Calculated properties

DFT-HSE06 run on alpha-Al2O3 (R-3c), Pb on Al's site, net spin 1 μB at charge 0 and 0 μB at charge -1 (remark: such values missed their lab check) finished: emission bandwidth at 0 K for electron capture by a center of charge 0 = 0.67 eV, PL FWHM (0 K, hole capture, initial charge -1) = 0.63 eV
DD-r2SCAN run on C (Fd-3m), S on C's site, net spin 0 μB at charge 0 and 1 μB at charge -1 (remark: a lower electronic state was found; such values missed their lab check) finished: PL FWHM (0 K, hole capture, initial charge -1) = 0.32 eV
DFT-HSE06 run on Si, selenium-boron pair (Se_Si–B_Si), M_tot = 0 μ_B at q = +1, M_tot = 1 μ_B at q = 0 (remark: such values missed their lab check) finished: emission bandwidth at 0 K for electron capture by a center of charge +1 = 0.07 eV, PL FWHM (0 K, hole capture, initial charge 0) = 0.08 eV
DFT-HSE06 run on monoclinic ZrO2 (P21/c), interstitial C, net spin 0 μB at charge 0 and 1 μB at charge -1, in a metastable form at charge 0 (remark: one charge is never the lowest (negative U); the host also self-traps holes; such values missed their lab check) finished: PL FWHM (0 K, hole capture, initial charge -1) = 0.60 eV
DFT-HSE06 run on bixbyite In₂O₃, vacancy-molybdenum pair (Vac_In–Mo_In), on In bonded to 6 O at 2.19 Å on average and In bonded to 6 O at 2.19 Å on average, magnetization 0 μB per cell at charge +2 and 1 μB per cell at charge +1, not the lowest-energy form at charge +1 (remark: one charge is never the lowest (negative U); the host also self-traps holes; such values missed their lab check) finished: PL FWHM (0 K, hole capture, initial charge +1) = 0.44 eV
HISS run on β-Ga2O3 (C2/m), Fe on Ga's site next to interstitial H, on the Ga site with 6 O neighbours at a mean 2.00 Å, net spin 5 μB at charge +1 and 4 μB at charge 0, in a metastable form at charge +1 (remark: the host also self-traps holes; such values missed their lab check) finished: PL FWHM (0 K, hole capture, initial charge 0) = 0.56 eV
DD-r2SCAN run on HfO₂ (Pca2₁), tungsten at the hafnium position (W_Hf), M_tot = 2 μ_B at q = 0, M_tot = 3 μ_B at q = -1 (remark: such values missed their lab check) finished: PL FWHM (0 K, hole capture, initial charge -1) = 0.49 eV
DD-r2SCAN run on ordered Hf₀.₅Zr₀.₅O₂ (Pc), chromium at the hafnium position (Cr_Hf), M_tot = 3 μ_B at q = -1, M_tot = 4 μ_B at q = -2 (remark: the host also self-traps holes; such values missed their lab check) finished: PL FWHM (0 K, hole capture, initial charge -2) = 0.58 eV
DD-r2SCAN run on sinoite (N₂OSi₂), nickel at the silicon position (Ni_Si), M_tot = 3 μ_B at q = -1, M_tot = 2 μ_B at q = -2 (remark: such values missed their lab check) finished: emission bandwidth at 0 K for electron capture by a center of charge -1 = 0.59 eV, PL FWHM (0 K, hole capture, initial charge -2) = 0.59 eV
DFT-r2SCAN run on GaInO₄Zn (P2/m), vacancy-silicon pair (Vac_Ga–Si_Ga), ordered cations, spin moment of 1 μB in the -1 charge state and 0 μB in the -2 charge state, with the -1 state in a metastable geometry (remark: one charge is never the lowest (negative U); such values missed their lab check) finished: emission bandwidth at 0 K for electron capture by a center of charge -1 = 0.38 eV
DFT-r2SCAN run on 2H-MoS2 (P63/mmc), Ti on Mo's site, net spin 0 μB at charge 0 and 1 μB at charge -1 (remark: such values missed their lab check) finished: emission bandwidth at 0 K for electron capture by a center of charge 0 = 0.03 eV, PL FWHM (0 K, hole capture, initial charge -1) = 0.03 eV
DD-r2SCAN run on 3C-SiC (F-43m), Mg on Si's site, net spin 2 μB at charge 0 and 1 μB at charge -1 (remark: such values missed their lab check) finished: PL FWHM (0 K, hole capture, initial charge -1) = 0.35 eV
HISS run on sphalerite (SZn), titanium at the zinc position (Ti_Zn), M_tot = 0 μ_B at q = +2, M_tot = 1 μ_B at q = +1 (remark: such values missed their lab check) finished: emission bandwidth at 0 K for electron capture by a center of charge +2 = 0.33 eV
HISS run on zinc-blende Si₀.₅Ge₀.₅ (F-43m), vacancy-phosphorus pair (Vac_Ge–P_Si), chemically ordered alloy, total spin moment of 0 μ_B in the -1 charge state and 1 μ_B in the -2 charge state (remark: the same atoms are lower as another defect; a lower electronic state was found; such values missed their lab check) finished: PL FWHM (0 K, hole capture, initial charge -2) = 0.13 eV
DFT-HSE06 run on GaP, gallium self-interstitial (Gaᵢ), M_tot = 1 μ_B at q = 0, M_tot = 0 μ_B at q = -1 (remark: one charge is never the lowest (negative U); such values missed their lab check) finished: emission bandwidth at 0 K for electron capture by a center of charge 0 = 0.16 eV, PL FWHM (0 K, hole capture, initial charge -1) = 0.10 eV
DFT-HSE06 run on AlN, aluminum-on-nitrogen antisite defect (Al_N), M_tot = 1 μ_B at q = -1, M_tot = 0 μ_B at q = -2 (remark: such values missed their lab check) finished: PL FWHM (0 K, hole capture, initial charge -2) = 0.48 eV